Calculated properties

1. tetragonal CSi4 (space group I4_1/amd): GFN1-xTB (tight binding) isotropic shear modulus μ (Hill approximation) 60.55 GPa, Young's modulus E in the Hill approximation 155.3 GPa, elastic stiffness constant C11 209.1 GPa, elastic stiffness constant C12 65.34 GPa, elastic stiffness constant C13 87.44 GPa, elastic stiffness constant C33 175.1 GPa
2. trigonal Hf3SnS7Se (space group P3m1): r2SCAN+D3(BJ) isotropic shear modulus μ (Hill approximation) 25.92 GPa, Young's modulus E in the Hill approximation 63.37 GPa, elastic stiffness constant C11 147.1 GPa, elastic stiffness constant C12 30.71 GPa, elastic stiffness constant C13 8.98 GPa
3. cubic Pb2HfNbO6 (space group Fm-3m): SevenNet-l3i5 (machine-learned potential) isotropic shear modulus μ (Hill approximation) 58.25 GPa, Young's modulus E in the Hill approximation 156.0 GPa, elastic stiffness constant C11 292.3 GPa, elastic stiffness constant C12 96.37 GPa, elastic stiffness constant C44 40.57 GPa, Poisson's ratio (Hill) 0.339
4. orthorhombic Hf5In3 (space group Cmmm): PET-OMAD-S (machine-learned potential) isotropic shear modulus μ (Hill approximation) 43.92 GPa, Young's modulus E in the Hill approximation 114.3 GPa, Poisson's ratio (Hill) 0.301, longitudinal sound velocity v_l (polycrystalline) 3.561 km/s, shear sound speed (polycrystalline) 1.899 km/s, elastic-constant Debye temperature T_D 228.6 K
5. monoclinic Na2ZnSnSSe3 (space group Cm): PET-OMAD-S (machine-learned potential) isotropic shear modulus μ (Hill approximation) 10.78 GPa, Young's modulus E in the Hill approximation 29.13 GPa, Poisson's ratio (Hill) 0.351, longitudinal sound velocity v_l (polycrystalline) 3.358 km/s, shear sound speed (polycrystalline) 1.609 km/s, elastic-constant Debye temperature T_D 184.5 K
6. Ag5Al4 (space group P-1): EAM (force field) isotropic shear modulus μ (Hill approximation) 28.17 GPa, Young's modulus E in the Hill approximation 77.40 GPa, Poisson's ratio (Hill) 0.374, longitudinal sound velocity v_l (polycrystalline) 4.444 km/s, shear sound speed (polycrystalline) 1.994 km/s, elastic-constant Debye temperature T_D 261.2 K
7. monoclinic BaLaFeSnO6 (space group Pc), on the lattice of SrLaFeSnO6: PET-OMat-S (machine-learned potential) isotropic shear modulus μ (Hill approximation) 73.06 GPa, Young's modulus E in the Hill approximation 191.7 GPa, Poisson's ratio (Hill) 0.312, longitudinal sound velocity v_l (polycrystalline) 6.227 km/s, shear sound speed (polycrystalline) 3.256 km/s, elastic-constant Debye temperature T_D 459.1 K
8. trigonal Ta2MoCo8Ni (space group P3m1): EAM (force field) isotropic shear modulus μ (Hill approximation) 55.53 GPa, Young's modulus E in the Hill approximation 151.0 GPa, elastic stiffness constant C11 272.3 GPa, elastic stiffness constant C12 135.9 GPa, elastic stiffness constant C13 129.0 GPa, elastic stiffness constant C33 279.2 GPa
9. rhombohedral Co3Ni2 (space group R-3m): MACE-MPA-0 (machine-learned potential) isotropic shear modulus μ (Hill approximation) 100.8 GPa, Young's modulus E in the Hill approximation 259.7 GPa, elastic stiffness constant C11 365.9 GPa, elastic stiffness constant C12 138.6 GPa, elastic stiffness constant C13 113.7 GPa, elastic stiffness constant C33 380.8 GPa
10. MgCd3Zn6S10 (space group Pm): PET-MAD-S 1.6+D3(BJ) (machine-learned potential) isotropic shear modulus μ (Hill approximation) 23.90 GPa, Young's modulus E in the Hill approximation 64.31 GPa, Poisson's ratio (Hill) 0.345, longitudinal sound velocity v_l (polycrystalline) 4.904 km/s, shear sound speed (polycrystalline) 2.383 km/s, elastic-constant Debye temperature T_D 288.1 K
11. tetragonal ZrAu4 (space group I4/m): PET-OMAD-S (machine-learned potential) isotropic shear modulus μ (Hill approximation) 40.75 GPa, Young's modulus E in the Hill approximation 112.2 GPa, elastic stiffness constant C11 182.1 GPa, elastic stiffness constant C12 136.1 GPa, elastic stiffness constant C13 135.8 GPa, elastic stiffness constant C33 184.8 GPa
12. V4C2SnPb (space group P-6m2): DFT-HSE06 isotropic shear modulus μ (Hill approximation) 72.21 GPa, Young's modulus E in the Hill approximation 184.9 GPa, elastic stiffness constant C11 247.3 GPa, elastic stiffness constant C12 131.5 GPa, elastic stiffness constant C13 66.73 GPa, elastic stiffness constant C33 243.4 GPa
13. rock-salt GaAs (space group Fm-3m): GFN1-xTB (tight binding) isotropic shear modulus μ (Hill approximation) 19.92 GPa, Young's modulus E in the Hill approximation 54.42 GPa, elastic stiffness constant C11 113.9 GPa, elastic stiffness constant C12 44.70 GPa, elastic stiffness constant C44 13.52 GPa, Poisson's ratio (Hill) 0.366; vs lab value: GaAs (F-43m): Young's modulus = 117 GPa, Poisson's ratio = 0.24; GaAs (phase not stated): shear modulus = 46.6 GPa (isotropic average)
14. trigonal Ba3Mg2Cu2As4 (space group P-3m1), on the lattice of Ba3Mg2Cu2Sb4: SevenNet-l3i5+D3(BJ) (machine-learned potential) isotropic shear modulus μ (Hill approximation) 19.02 GPa, Young's modulus E in the Hill approximation 44.12 GPa, elastic stiffness constant C11 52.27 GPa, elastic stiffness constant C12 10.83 GPa, elastic stiffness constant C13 5.47 GPa, elastic stiffness constant C33 47.34 GPa
15. BeCu3O4 (space group P-43m): DFT-r2SCAN (remark: doubtful: the cell is unstable against strain in DFT) isotropic shear modulus μ (Hill approximation) 37.73 GPa, Young's modulus E in the Hill approximation 105.5 GPa, elastic stiffness constant C11 230.8 GPa, elastic stiffness constant C12 143.8 GPa, elastic stiffness constant C44 34.30 GPa, Poisson's ratio (Hill) 0.398
16. tetragonal AgIn4 (space group I4_1/a): PET-OMat-S (machine-learned potential) isotropic shear modulus μ (Hill approximation) 4.77 GPa, Young's modulus E in the Hill approximation 13.74 GPa, elastic stiffness constant C11 46.09 GPa, elastic stiffness constant C12 30.76 GPa, elastic stiffness constant C13 32.81 GPa, elastic stiffness constant C33 51.76 GPa
17. monoclinic FePt2Ni6 (space group C2/m): EAM (force field) isotropic shear modulus μ (Hill approximation) 59.99 GPa, Young's modulus E in the Hill approximation 162.2 GPa, Poisson's ratio (Hill) 0.352, longitudinal sound velocity v_l (polycrystalline) 4.535 km/s, shear sound speed (polycrystalline) 2.168 km/s, elastic-constant Debye temperature T_D 321.2 K
18. monoclinic InAl4BAs6 (space group Cm): PET-MAD-S 1.6 (machine-learned potential) isotropic shear modulus μ (Hill approximation) 42.01 GPa, Young's modulus E in the Hill approximation 105.1 GPa, Poisson's ratio (Hill) 0.251, empirical Vickers hardness estimate 6.344 GPa, longitudinal sound velocity v_l (polycrystalline) 5.440 km/s, shear sound speed (polycrystalline) 3.138 km/s
19. cubic IrIn4 (space group Im-3m): PET-OMat-S (machine-learned potential) isotropic shear modulus μ (Hill approximation) 29.78 GPa, Young's modulus E in the Hill approximation 77.54 GPa, elastic stiffness constant C11 103.2 GPa, elastic stiffness constant C12 46.29 GPa, elastic stiffness constant C44 30.69 GPa, Poisson's ratio (Hill) 0.302
20. trigonal Ta5Mo (space group P-3m1): EAM (force field) isotropic shear modulus μ (Hill approximation) 75.11 GPa, Young's modulus E in the Hill approximation 200.6 GPa, elastic stiffness constant C11 312.4 GPa, elastic stiffness constant C12 154.6 GPa, elastic stiffness constant C13 142.2 GPa, elastic stiffness constant C33 321.6 GPa
21. orthorhombic Ta3SnC (space group Cmcm): MACE-MPA-0 (machine-learned potential) isotropic shear modulus μ (Hill approximation) 70.15 GPa, Young's modulus E in the Hill approximation 186.5 GPa, Poisson's ratio (Hill) 0.329, longitudinal sound velocity v_l (polycrystalline) 4.441 km/s, shear sound speed (polycrystalline) 2.241 km/s, elastic-constant Debye temperature T_D 296.8 K
22. orthorhombic Fe7Ni (space group Pmmm): MACE-MPA-0 (machine-learned potential) isotropic shear modulus μ (Hill approximation) 85.12 GPa, Young's modulus E in the Hill approximation 222.7 GPa, Poisson's ratio (Hill) 0.308, longitudinal sound velocity v_l (polycrystalline) 6.244 km/s, shear sound speed (polycrystalline) 3.288 km/s, elastic-constant Debye temperature T_D 480.1 K
23. tetragonal Li3NbO4 (space group I4/mmm): DFT-PBEsol isotropic shear modulus μ (Hill approximation) 99.31 GPa, Young's modulus E in the Hill approximation 231.8 GPa, elastic stiffness constant C11 362.3 GPa, elastic stiffness constant C12 86.14 GPa, elastic stiffness constant C13 49.32 GPa
24. MnAu7 (space group I4/mmm): SevenNet-l3i5 (machine-learned potential) isotropic shear modulus μ (Hill approximation) 11.90 GPa, Young's modulus E in the Hill approximation 34.60 GPa, highest phonon frequency at q = 0 for the cell used in the calculation 152.4 1/cm, Poisson's ratio (Hill) 0.454, longitudinal sound velocity v_l (polycrystalline) 2.887 km/s, shear sound speed (polycrystalline) 0.836 km/s
25. orthorhombic FrRbMnF5 (space group Pmmm): DFT-PBEsol isotropic shear modulus μ (Hill approximation) 11.69 GPa, Young's modulus E in the Hill approximation 29.95 GPa, max. atomic spin moment m_s 3.282 μ_B, Poisson's ratio (Hill) 0.281, longitudinal sound velocity v_l (polycrystalline) 2.870 km/s, shear sound speed (polycrystalline) 1.585 km/s
26. trigonal AuMgBi (space group P3m1): MACE-MPA-0 (machine-learned potential) isotropic shear modulus μ (Hill approximation) 8.13 GPa, Young's modulus E in the Hill approximation 23.04 GPa, elastic stiffness constant C11 80.94 GPa, elastic stiffness constant C12 40.81 GPa, elastic stiffness constant C13 34.26 GPa, elastic stiffness constant C33 49.36 GPa
27. tetragonal RbMgAgTe2 (space group I-4m2): AM05 isotropic shear modulus μ (Hill approximation) 9.55 GPa, Young's modulus E in the Hill approximation 24.77 GPa, elastic stiffness constant C11 50.27 GPa, elastic stiffness constant C12 6.34 GPa, elastic stiffness constant C13 10.28 GPa
28. rhombohedral Fe3Ni2 (space group R-3m): MACE-MPA-0 (machine-learned potential) isotropic shear modulus μ (Hill approximation) 37.68 GPa, Young's modulus E in the Hill approximation 104.6 GPa, Poisson's ratio (Hill) 0.388, longitudinal sound velocity v_l (polycrystalline) 5.041 km/s, shear sound speed (polycrystalline) 2.155 km/s, elastic-constant Debye temperature T_D 319.7 K; vs lab value: Fe0.60Ni0.40 (alloy, Fm-3m): shear modulus = 72 GPa (paramagnetic-state modulus)
29. trigonal Ti3Ni2Cu (space group P-3m1): MACE-MPA-0 (machine-learned potential) isotropic shear modulus μ (Hill approximation) 19.48 GPa, Young's modulus E in the Hill approximation 55.77 GPa, elastic stiffness constant C11 174.0 GPa, elastic stiffness constant C12 141.2 GPa, elastic stiffness constant C13 99.81 GPa, elastic stiffness constant C33 193.5 GPa
30. tetragonal NbCrN (space group P4/nmm): MACE-MPA-0 (machine-learned potential) isotropic shear modulus μ (Hill approximation) 113.7 GPa, Young's modulus E in the Hill approximation 299.1 GPa, elastic stiffness constant C11 488.4 GPa, elastic stiffness constant C12 264.8 GPa, elastic stiffness constant C13 176.3 GPa, elastic stiffness constant C33 312.5 GPa
31. tetragonal Al4P3Bi (space group I-42m): DFT-r2SCAN isotropic shear modulus μ (Hill approximation) 44.38 GPa, Young's modulus E in the Hill approximation 111.6 GPa, elastic stiffness constant C11 117.5 GPa, elastic stiffness constant C12 55.76 GPa, elastic stiffness constant C13 56.47 GPa
32. tetragonal LiCd2GaS4 (space group I-4), on the lattice of LiCd2GaSe4: MACE-MPA-0 (machine-learned potential) isotropic shear modulus μ (Hill approximation) 18.10 GPa, Young's modulus E in the Hill approximation 42.51 GPa, elastic stiffness constant C11 38.78 GPa, elastic stiffness constant C12 14.04 GPa, elastic stiffness constant C13 13.51 GPa, elastic stiffness constant C33 36.30 GPa